Formula & Case & Theory & Remark & Zr 3d5/2 binding energy (referenced to the vacuum level of the adsorbate-free surface, calibrated to one measured line) [eV] \\
\hline
OH-terminated m-ZrO$_{2}$($\bar{1}$11) (4.5 bridging OH nm⁻²) & surface Zr atom (bonded to 6 O and H; 1.8 Å below the adsorbate-free surface's top heavy atom) beside intact adsorbed SiH2(NHtBu)2, adsorbed at an areal density of 0.75/nm² & r2SCAN ΔSCF on r2SCAN+rVV10 geometries & its lab check passed, but had no case like this; its calibration, in a metal, may not carry over; a bond of the surface opens; less sure for a transition metal in a compound & 186.15 \\